Computed values

Crystal; Space group; Case; Method; Remark; Formation energy [eV per atom]
HfAu₄; I4/m; -; DFT (LDA); doubtful: it includes the strain energy of another functional's geometry; -0.45
Mg₅CrNi₂O₈; P4/mmm; -; DFT-HSE06; doubtful: it includes the strain energy of another functional's geometry; -2.31
Sc₄AsSe₃; Cmmm; -; SevenNet-l3i5 (machine-learned potential); -; -1.61
Cu₂CoHfSe₄; I4̄2m; -; vdW-DF-cx; doubtful: it includes the strain energy of another functional's geometry; -0.35
Sc₂NiB₄; Ibam; -; SevenNet-l3i5 (machine-learned potential); -; -0.12
Al₈GaSi; P1; -; WC; doubtful: it includes the strain energy of another functional's geometry; 0.03
Zr2PdAuGa2; P3m1; P3m1 order with 25% unlike pairs; PET-OMAD-S (machine-learned potential); -; -0.71
RuCo2NiRhAl5; Amm2; -; DFT-PBEsol; -; -0.73
Pt₂PbGe₂; P6₃/mmc; -; r2SCAN+SOC; -; -0.30
YbCoIn₂; Cmcm; -; MACE-MPA-0 (machine-learned potential); -; -0.27
Ba₂In₂O₅; C2/m; -; DFT (LDA); doubtful: it includes the strain energy of another functional's geometry; -2.28
CoZn₃; I4/mmm; -; RPA@PBEsol; doubtful: it includes the strain energy of another functional's geometry; -0.01
Mn₄Pt₅; I4/mmm; -; SOGGA11; doubtful: it includes the strain energy of another functional's geometry; -0.31
HfAg₄Zn; F4̄3m; -; DFT-HSE06; doubtful: it includes the strain energy of another functional's geometry; 0.20
In₂PBi; I4̄2d; -; DFT-r2SCAN; -; -0.19
Nb6GaSn; Pm-3; -; DFT-HSE06; doubtful: it includes the strain energy of another functional's geometry; -0.25